First-principles data

## isolated neutral Ca–Rh atom pair, lowest unrestricted SCF solution located
scalar-relativistic r²SCAN results
Nα − Nβ at R = 0.6 Å: 1
Nα − Nβ at R = 0.7 Å: 1
Nα − Nβ at R = 0.8 Å: 1
Nα − Nβ at R = 0.9 Å: 1
Nα − Nβ at R = 1 Å: 1
Nα − Nβ at R = 1.1 Å: 1

## decomposition of surface-bound RhCl2 to surface-bound RhCl and Cl on Rh(111) with 9.9 coadsorbed O atoms per nm², periodic surface cell of 1.01 square nanometres
RPBE//rev-vdW-DF2 results
remark: this method puts whole depositions too far uphill; the layer rearranges into a higher form than its reference, and a lower one may exist; the search may have missed a lower arrangement of the layer
ΔEr (each adsorbed species calculated separately): 0.38 eV

## one tantalum atom incorporated on the aluminum sublattice of NiAl at 4.2 Å below the Al/Ni-terminated (110) face
r²SCAN+rVV10 on rescaled rev-vdW-DF2 geometries results
remark: the same calculation in rev-vdW-DF2 missed its lab check on pure metals
substitution energy of Ta for Al relative to bulk Ta and bulk Al: 1.47 eV

## the reaction Mo(NH3)(CO)3* → Mo(NH3)(CO)2* + CO* on Mo/N-terminated β-Mo2N(001)
harmonic transition-state theory on optB88-vdW//rev-vdW-DF2 results
remark: the same calculation in rev-vdW-DF2 missed its lab check on barriers; only an estimate, as no saddle converged
log10 of the forward rate constant in s⁻¹ at 200 °C: 10.3
log10 of the forward rate constant in s⁻¹ at 300 °C: 10.8
log10 of the forward rate constant in s⁻¹ at 400 °C: 11.1

## bis(hexafluoroacetylacetonato)palladium adsorbed on bare Cu(111), coverage 0.67 per nm², intact
r²SCAN+rVV10 results
surface deformation energy: 0.21 eV
adsorbate distortion energy: 2.15 eV
E_int between the deformed adsorbate and surface: -4.41 eV
nonlocal vdW term of the adsorption energy: -1.42 eV

## isolated neutral Sr–Ir atom pair, lowest electronic state found, relative to the separated-atom limit
scalar-relativistic LDA results
remark: not checked against measurements; lacks spin-orbit coupling, which matters here
interaction energy at a separation of 1.1 Å: 138.1 eV
interaction energy at a separation of 1.2 Å: 84.34 eV
interaction energy at a separation of 1.3 Å: 50.75 eV
interaction energy at a separation of 1.4 Å: 29.52 eV
interaction energy at a separation of 1.5 Å: 16.08 eV
interaction energy at a separation of 1.6 Å: 7.673 eV

## Hf(CH3)2Cp2 adsorbed on Hf/N-terminated HfN(100)
rev-vdW-DF2 results
remark: this method missed its lab check on binding energies; the program warned about an electronic state
G_ads (harmonic), 10 Pa, 200 °C: 0.28 eV
G_ads (harmonic), 10 Pa, 300 °C: 0.55 eV
G_ads (harmonic), 10 Pa, 400 °C: 0.82 eV

## splitting of surface-bound Al(CH3CH(CH3)O)I into adsorbed Al(CH3CH(CH3)O) and one iodine adatom on an Al3Ti(110) slab terminated by aluminum
RPBE//rev-vdW-DF2 results
remark: this method puts whole depositions too far uphill
ΔEr (each adsorbed species calculated separately): 0.53 eV

## clean Si(001)-2×1, reaction SiH3CH3(g) → SiH2CH3* + H* (dissociative adsorption) at facing atoms of two dimer rows (bare Si and bare Si), 2.36 nm² cell
transition-state theory on HSE06-D3(BJ)//r²SCAN+rVV10 results
remark: r2SCAN+rVV10 missed its lab check on barriers; a lower path may exist; a state with two lone dangling bonds may have a lower, spin-polarized form
base-10 logarithm of the per-site rate (s⁻¹, per free site) of barrier crossing from the gas at 1 Torr and 1000 °C: 4.4

## a-InGaZnO4 (low density, 5.24 g/cc), Ga atom (bonded to 4 O; 2.72 Å from the defect) at interstitial H (charge -1; as H on metal; nearest metals In at 1.7 Å, Ga at 2.7 Å, Zn at 3.0 Å, Zn at 3.3 Å and Ga at 3.5 Å)
LAK on r²SCAN geometries results
remark: such values missed their lab check; a learned potential made the glass; usually not the lowest form at this charge
⁷¹Ga C_Q: 14.8 MHz

## β-Si3N4 [P63/m], B_Si-V_N complex, charge -1, spin 1/2, on the N site with 3 Si at a mean 1.73 Å, about Cs symmetry, nucleus: N with 3 Si at 1.73 to 1.74 Å, 4.49 Å from the atom with the most spin, mean of 2 alike
DD-PBE0 on HSE06 geometries results
remark: this charge is never the stable one
isotropic hyperfine parameter A_iso of ¹⁴N: 2.96 MHz
nitrogen-14 anisotropic hyperfine parameter (A∥ − a)/2: 0.19 MHz
¹⁴N nuclear quadrupole coupling constant: -2.35 MHz
net unpaired spin inside the atomic Voronoi polyhedron: 0.005 electrons

## gaseous SiH(NEt2)2, name: bis(diethylamido)hydridosilicon
binary-encounter-Bethe (BEB) theory on Hartree-Fock orbitals with an ωB97M-V threshold results
remark: not checked against measurements
ionization rate constant Kiz for Maxwellian electrons at Te = 2 eV: 1.2e-15 m³/s
ionization rate constant Kiz for Maxwellian electrons at Te = 3 eV: 6.8e-15 m³/s
ionization rate constant Kiz for Maxwellian electrons at Te = 5 eV: 3.8e-14 m³/s
ionization rate constant Kiz for Maxwellian electrons at Te = 10 eV: 2e-13 m³/s